DFT results

Compound; Space group; Case; Functional; Remark; Result
GaNbF8; Cmmm, #65; -; HSE; -; theoretical lowest direct band-gap energy E_dir 5.467 eV
LiBaSrO6At; F-43m; -; GGA-PBEsol; doubtful; static ε_r 27.4
Pt3AgCu4; Pmm2, #25; -; WC; -; DOS near E_F (about ±0.2 eV) 0.494 states/eV per atom
ordered AuAlSe0.5S1.5; C2, #5; -; GGA-PBEsol; -; "Hill-averaged shear modulus G_H 19.10 GPa; Young's modulus (Voigt–Reuss–Hill average) 50.96 GPa; VRH Poisson's ratio 0.334; polycrystalline longitudinal sound velocity 3.514 km s⁻¹; transverse elastic wave velocity in the polycrystal 1.754 km s⁻¹; elastic Debye temperature θ_D 212.9 K"
ScCr2AlO6; R3, #146; +1.6% [0001] uniaxial strain; GGA-PBEsol; -; mean transverse strain ε_trans -0.457 %
NiAs-type TiTe; P63/mmc; at 4.5 GPa; optB86b-vdW; -; "DOS near E_F (about ±0.2 eV) 0.612 states/eV per atom; mean Fermi velocity ⟨v_F⟩ 2.119 10⁵ m/s"
PuRhAl; P-62m, #189; -; BLYP+SOC; not the ground state; magnetic moment 1.51 μ_B/atom
B2PAs; R3m, #160; ε_biax = +2.4% in the (10-10) plane; GGA-PBEsol; -; electron effective mass 0.30 m0